Calculated properties

| compound | system | theory | remark | result |
|---|---|---|---|---|
| baddeleyite (zirconium(IV) oxide) | N_O defect, charge 0, spin 1/2, on the O site with 3 Zr at a mean 2.09 Å, about C1 symmetry, nucleus: Zr with 6 O at 2.04 to 2.27 Å and 1 N at 2.20 Å, 2.2 Å from the atom with the most spin | DD-PBE0 on HSE06 geometries | this charge is never the stable one; the isotropic part lacks core polarization | axial ⁹¹Zr hyperfine coupling b (A∥ = a + 2b) 0.54 MHz |
| one Fe atom on free-standing monolayer 1H-WS2 with a vacancy of one W and all its six S neighbours | where it lands, in a periodic sheet of 74 atoms | r2SCAN+rVV10 | - | highest filled level relative to the vacuum (on the atom's side) -5.74 eV; lowest empty level relative to the vacuum (on the atom's side) -5.58 eV |
| low-density a-InGaZnO4 (ρ = 5.24 g/cm³) | Ga atom (bonded to 5 O at 1.86 to 2.09 Å), defect-free, melt-quenched sample 3 | HSE06 on r2SCAN geometries | such values missed their lab check; a learned potential made the glass | quadrupole coupling C_Q of ⁷¹Ga -10.6 MHz |
| O interstitial near the amorphous Al2O3/amorphous InGaZnO4 interface | 1.5 Å deep in the amorphous InGaZnO4 measured from interface #1, number of bonds: 1 to O for charge +2 e, 1 to Al and 1 to Ga for charge -2 e | HSE | one site in one model; a metastable level; the glass itself may hold the carrier; includes a wider rearrangement of the stack; not converged with the cell's size; its depth differs with its charge; this method missed its lab check | transition level above valence band of amorphous InGaZnO4 (0/-1) 2.34 eV; transition level below conduction band of amorphous InGaZnO4 (0/-1) 0.28 eV; transition level above valence band of amorphous Al2O3 (0/-1) 1.94 eV; transition level below conduction band of amorphous Al2O3 (0/-1) 3.50 eV |
| clean (111) surface of iridium | S atom (bonded to H and C, and to Ir of the surface) of intact adsorbed MeSH, surface concentration Γ = 0.98 nm⁻² | RPBE ΔSCF on r2SCAN+rVV10 geometries | not checked against measurements | core-level S 2p3/2 binding-energy shift (relative to S bonded to H and C in gaseous MeSH, after adding the adsorbate-free surface's work function) -0.37 eV |
| dissociation of ZrH⁺ into Zr and H⁺ in the gas phase | - | ωB97M-V//ωB97X-D3(BJ) | not checked against measurements; an atom's spin-orbit lowering may be too small | dissociation energy at 0 K 9.53 eV |
| the gas-phase dissociative electron attachment e⁻ + SiEt(OMe)3 → SiEt(OMe)2⁻ + OCH3 | - | r2SCAN-D4//ωB97X-D3(BJ) | not checked against measurements | thermochemical threshold energy at 0 K 3.90 eV |
| O2 on the mixed nitrogen/titanium-terminated TiN (100) surface | - | optB88-vdW//rev-vdW-DF2 | the same calculation in rev-vdW-DF2 missed its lab check | adsorption energy (negative if bound) -3.20 eV; formation energy (against H2O(g) and H2(g)) 1.57 eV |
| the aqueous cleavage of the Ge-O bond of Ge(OH)F2-OGe(OH)3 (a cluster model of GeO2) by HF with H3O⁺ | 3 further explicit waters, etchant at 1 mol/L, its parts already together, associative path | LC-ωPBE-D3(BJ)/SMD//B3LYP-D4 | this method missed its lab check; the change with temperature is unreliable | log10 of the Eyring rate per bond in s⁻¹ (80 °C, 1 mol/L of preassociated etchant) 6.6 |
| gaseous SiEt(OMe)⁻ | doublet, anion of: ethyl(methoxo)silicon | ωB97X-D3(BJ) | - | Hirshfeld charge on the Si atom -0.32 e; Hirshfeld charge on the ethyl ligand -0.33 e; Hirshfeld charge on the methoxo ligand -0.35 e; Hirshfeld spin population on the Si atom 0.77; Hirshfeld spin population on the ethyl ligand 0.12; Hirshfeld spin population on the methoxo ligand 0.10 |
| V_O in a-In-Ga-Zn-O (In:Ga:Zn = 5:1:3) | E_F at the CBM, referenced to ½O2 | DD-PBE0 | a learned potential made the glass; not checked against measurements | standard deviation over samples of the formation energy at the most stable site (charge +2) 0.12 eV; standard deviation over samples of the formation energy at the most stable site (charge 0) 0.19 eV |
| the gas-phase dissociation MoCl2(OMe)⁻ → MoCl(OMe)⁻ + Cl | - | ωB97M-V//ωB97X-D3(BJ) | not checked against measurements | dissociation energy at 0 K 4.54 eV |